With r²SCAN, we obtain for monoclinic LaCoC in P2_1/c, monoclinic a resistivity times mean free path along worst axis of 281 ×10⁻¹⁶ Ω m².

Calculations on tetragonal Na3Ag2Br5 in I4/mmm, tetragonal with r²SCAN+rVV10 yield a hole mass (in the ab plane) of 0.45 m_e.

With r²SCAN, we obtain for orthorhombic PdAu5In2 in Pbam, orthorhombic an interband ε2 (3 eV) of 9.6 and an interband ε2 (5 eV) of 5.5.

With r²SCAN+rVV10 shifted to the HSE06 gap, we obtain for tetragonal InAs (indium arsenide) in P4_2/mnm, tetragonal a refractive index at 589 nm (across c) of 3.56 and a refractive index at 589 nm (along c) of 3.53. Experimentally, InAs (F-43m) has a refractive index of 3.44 (long-wavelength electronic limit). Experimentally, InAs (cubic, F-43m) has a refractive index of 3.516 (at 1380 nm).

Calculations on triclinic Cd(C2H6OS)2(SCN)2 in P-1, triclinic with r²SCAN+rVV10 yield an elastic constant (C45) of 0.9 GPa, an elastic constant (C46) of 0.7 GPa and an elastic constant (C56) of -1.2 GPa.

Calculations on monoclinic K3Ho2ScO6 in C2/m, monoclinic with r²SCAN yield a mean electron effective mass of 0.74 electron masses.

Calculations on monoclinic K2CoBr2Cl4 in C2/m, monoclinic with r²SCAN+U+rVV10 yield a mean Bader basin volume (K) of 20.8 Å³, a mean Bader basin volume (Co) of 9.0 Å³, a mean Bader basin volume (Br) of 32.2 Å³ and a mean Bader basin volume (Cl) of 28.2 Å³.

Calculations on hexagonal Mn2ZnC in P6_3/mmc, hexagonal with r²SCAN yield a resistivity times mean free path along worst axis of 28.5 ×10⁻¹⁶ Ω m².